## reaction HF* + O* → OH* + F* on Al-terminated θ-CuAl2(001)
harmonic transition-state theory on rev-vdW-DF2 results
remark: this method missed its lab check on barriers
log₁₀(k_−1/s⁻¹), reverse step, per site with θ = 1 for each reacting adsorbate, T = 300 °C: 0.8

## surface reaction SiI<sub>3</sub>N(C(CH<sub>3</sub>)(NCH(CH<sub>3</sub>)<sub>2</sub>))(CH(CH<sub>3</sub>)<sub>2</sub>)(ads) → iPr-amd(ads) + SiI<sub>3</sub>(ads) on CoSi<sub>2</sub>(111) with Si termination, iPr-amd: N,N'-diisopropylacetamidinate
harmonic transition-state theory on rev-vdW-DF2 results
remark: this method missed its lab check on barriers
log₁₀(k_−1/s⁻¹), reverse step, per site with θ = 1 for each reacting adsorbate, T = 300 °C: -21.2
reactive sticking coefficient at 300 °C (log10): -20.9

## the reaction BHN(C(CH3)(NCH3))(CH3)* → BN(C(CH3)(NCH3))(CH3)* + H* on Ru(10-15)
harmonic transition-state theory on RPBE//rev-vdW-DF2 results
log₁₀(k_−1/s⁻¹), reverse step, per site with θ = 1 for each reacting adsorbate, T = 300 °C: 4.8

## elementary step CHNH* → CNH* + H* on β-Mo<sub>2</sub>N(001) (Mo/N termination)
harmonic transition-state theory on RPBE//rev-vdW-DF2 results
remark: the program warned about an electronic state
log₁₀(k_−1/s⁻¹), reverse step, per site with θ = 1 for each reacting adsorbate, T = 300 °C: 8.2

## Si<sub>2</sub>Cl<sub>6</sub>(ads) → 2 SiCl<sub>3</sub>(ads) on Mo<sub>5</sub>Si<sub>3</sub>(110) with Si termination
harmonic transition-state theory on RPBE//rev-vdW-DF2 results
remark: the path may rise further; a lower path, on which other bonds change too, may exist; only an estimate, as no saddle converged
log₁₀(k_−1/s⁻¹), reverse step, per site with θ = 1 for each reacting adsorbate, T = 300 °C: -5.9
reactive sticking coefficient at 300 °C (log10): -19.7

## elementary step MoO<sub>2</sub>Cl<sub>2</sub>* + Si* → MoO<sub>2</sub>Cl* + SiCl* on Mo(111)
harmonic transition-state theory on optB88-vdW//rev-vdW-DF2 results
remark: the same calculation in rev-vdW-DF2 missed its lab check on barriers; a lower minimum than the products' lies just after the saddle
log₁₀(k_−1/s⁻¹), reverse step, per site with θ = 1 for each reacting adsorbate, T = 300 °C: 13.1

## dissociation of adsorbed SiH<sub>3</sub>I into adsorbed SiH<sub>2</sub>I and H on the Ni/Si-terminated NiSi(111) surface
harmonic transition-state theory on RPBE//rev-vdW-DF2 results
remark: DFT didn't follow the whole path
log₁₀(k_−1/s⁻¹), reverse step, per site with θ = 1 for each reacting adsorbate, T = 300 °C: -0.2
reactive sticking coefficient at 300 °C (log10): -7.5

## the reaction Al(CH3)2I* → Al(CH3)2* + I* on Al-terminated Al3Ti(110)
harmonic transition-state theory on RPBE//rev-vdW-DF2 results
remark: no saddle, as the path falls straight to the products; further bonds break past the saddle
log₁₀(k_−1/s⁻¹), reverse step, per site with θ = 1 for each reacting adsorbate, T = 300 °C: 10.0
reactive sticking coefficient at 300 °C (log10): -2.6

## the reaction TiF2* → TiF* + F* on Si-terminated C49-TiSi2(021) (axes a < c < b)
harmonic transition-state theory on rev-vdW-DF2 results
remark: this method missed its lab check on barriers
log₁₀(k_−1/s⁻¹), reverse step, per site with θ = 1 for each reacting adsorbate, T = 300 °C: 8.0

## AlH<sub>2</sub>(N(CH<sub>3</sub>)<sub>3</sub>)* decomposition to AlH<sub>2</sub>* and N(CH<sub>3</sub>)<sub>3</sub>* over Ir(111)
harmonic transition-state theory on optB88-vdW//rev-vdW-DF2 results
remark: the same calculation in rev-vdW-DF2 missed its lab check on barriers; a bond is so stretched that an adsorbate may be little more than its pieces
log₁₀(k_−1/s⁻¹), reverse step, per site with θ = 1 for each reacting adsorbate, T = 300 °C: 4.2

## splitting of CHNC(CH<sub>3</sub>)NC* into CH<sub>3</sub>C(N)NC* + CH* on the mixed aluminum/cobalt-terminated CoAl(110) surface
harmonic transition-state theory on r2SCAN+rVV10//rev-vdW-DF2 results
remark: the same calculation in rev-vdW-DF2 missed its lab check on barriers; the energy of spin polarization is rev-vdW-DF2's; the program warned about an electronic state; the slab's lower magnetic state isn't used
log₁₀(k_−1/s⁻¹), reverse step, per site with θ = 1 for each reacting adsorbate, T = 300 °C: -2.2

## reaction C2H6* → 2 CH3* on Si-terminated hexagonal MoSi2(10-11)
harmonic transition-state theory on RPBE//rev-vdW-DF2 results
remark: only an estimate, as no saddle converged
log₁₀(k_−1/s⁻¹), reverse step, per site with θ = 1 for each reacting adsorbate, T = 300 °C: -10.3
reactive sticking coefficient at 300 °C (log10): -23.5

## the reaction Al(CH3CH(CH2)CH3)2(CH3)* → Al(CH3CH(CH2)CH3)2* + CH3* on Al-terminated Al3Ta(110)
harmonic transition-state theory on r2SCAN+rVV10//rev-vdW-DF2 results
remark: the same calculation in rev-vdW-DF2 missed its lab check on barriers
log₁₀(k_−1/s⁻¹), reverse step, per site with θ = 1 for each reacting adsorbate, T = 300 °C: 9.8
reactive sticking coefficient at 300 °C (log10): 0.0

## elementary step Al(C<sub>2</sub>H<sub>5</sub>)<sub>2</sub>* + TiF<sub>4</sub>* → Al(C<sub>2</sub>H<sub>5</sub>)<sub>2</sub>F* + TiF<sub>3</sub>* on the Al-terminated (110) surface of γ-TiAl
harmonic transition-state theory on rev-vdW-DF2 results
remark: this method missed its lab check on barriers; a reactant or product has no intact minimum
log₁₀(k_−1/s⁻¹), reverse step, per site with θ = 1 for each reacting adsorbate, T = 300 °C: 12.2

## NbCl<sub>4</sub>_ads → NbCl<sub>3</sub>_ads + Cl_ads on silicon-terminated NbSi<sub>2</sub>(10-12)
harmonic transition-state theory on r2SCAN+rVV10//rev-vdW-DF2 results
remark: the same calculation in rev-vdW-DF2 missed its lab check on barriers; the surface itself rearranges; the saddle is mainly another motion than the bond's breaking
log₁₀(k_−1/s⁻¹), reverse step, per site with θ = 1 for each reacting adsorbate, T = 300 °C: 2.7

## reaction TiCpCl3* → Ti(cyclo[CCHCHCHCH])Cl3* + H* on Si-terminated TiSi(210) (axes b < c < a)
harmonic transition-state theory on rev-vdW-DF2 results
remark: this method missed its lab check on barriers; a bond is so stretched that an adsorbate may be little more than its pieces; the barrier may be too low, as DFT didn't follow the whole path
log₁₀(k_−1/s⁻¹), reverse step, per site with θ = 1 for each reacting adsorbate, T = 300 °C: 0.9

## surface reaction Al(acac)I(ads) → Al(acac)(ads) + I(ads) on RhAl(110) (Al/Rh-terminated), acac: acetylacetonate
harmonic transition-state theory on RPBE//rev-vdW-DF2 results
remark: an earlier saddle may be higher
log₁₀(k_−1/s⁻¹), reverse step, per site with θ = 1 for each reacting adsorbate, T = 300 °C: 8.7

## dissociation of adsorbed BHOC(CF<sub>3</sub>)(CHC(CF<sub>3</sub>)(O)) into adsorbed BOC(CF<sub>3</sub>)(CHC(CF<sub>3</sub>)(O)) and an adsorbed H atom on the (111) surface of Rh
harmonic transition-state theory on optB88-vdW//rev-vdW-DF2 results
remark: the same calculation in rev-vdW-DF2 missed its lab check on barriers
log₁₀(k_−1/s⁻¹), reverse step, per site with θ = 1 for each reacting adsorbate, T = 300 °C: 12.2

## SiHI<sub>3</sub>_ads → SiHI<sub>2</sub>_ads + I_ads on silicon-terminated TaSi<sub>2</sub>(10-12)
harmonic transition-state theory on rev-vdW-DF2 results
remark: this method missed its lab check on barriers; the surface itself rearranges
log₁₀(k_−1/s⁻¹), reverse step, per site with θ = 1 for each reacting adsorbate, T = 300 °C: -2.5

## surface reaction SiClI<sub>2</sub>* → SiClI* + I* on the Si-terminated PtSi(011) surface (axes b < a < c)
harmonic transition-state theory on optB88-vdW//rev-vdW-DF2 results
remark: the same calculation in rev-vdW-DF2 missed its lab check on barriers; further bonds break past the saddle
log₁₀(k_−1/s⁻¹), reverse step, per site with θ = 1 for each reacting adsorbate, T = 300 °C: 10.7

## reaction Ta(HN(CH3)2)(N(CH3)2)3(NH2)* → Ta(N(CH3)2)3(NH2)* + HN(CH3)2* on N-terminated ε-TaN(10-11)
harmonic transition-state theory on RPBE//rev-vdW-DF2 results
remark: only an estimate, as no saddle converged; a reactant or product has no intact minimum
log₁₀(k_−1/s⁻¹), reverse step, per site with θ = 1 for each reacting adsorbate, T = 300 °C: -9.8

## fragmentation of cyclo[C(CH<sub>2</sub>CH<sub>3</sub>)(SiCl<sub>3</sub>)CHCHCHCH] into ethylcyclopentadienyl and SiCl<sub>3</sub> (all species adsorbed) on the Ru/Si-terminated (110) plane of RuSi in its CsCl-type phase
harmonic transition-state theory on RPBE//rev-vdW-DF2 results
remark: a much lower path may exist
log₁₀(k_−1/s⁻¹), reverse step, per site with θ = 1 for each reacting adsorbate, T = 300 °C: -9.5
reactive sticking coefficient at 300 °C (log10): -26.2

## SiCl<sub>3</sub>OC(CH<sub>3</sub>)(CHC(CH<sub>3</sub>)(O))_ad → acac_ad + SiCl<sub>3</sub>_ad on NiSi<sub>2</sub>(111) (Si termination), acac: acetylacetonate
harmonic transition-state theory on optB88-vdW//rev-vdW-DF2 results
remark: the same calculation in rev-vdW-DF2 missed its lab check on barriers; only an estimate, as no saddle converged
log₁₀(k_−1/s⁻¹), reverse step, per site with θ = 1 for each reacting adsorbate, T = 300 °C: -0.6
reactive sticking coefficient at 300 °C (log10): -1.0

## the reaction CH3CHCH* → CH3CCH* + H* on Al-terminated RuAl(100)
harmonic transition-state theory on rev-vdW-DF2 results
remark: this method missed its lab check on barriers; the program warned about an electronic state
log₁₀(k_−1/s⁻¹), reverse step, per site with θ = 1 for each reacting adsorbate, T = 300 °C: 6.3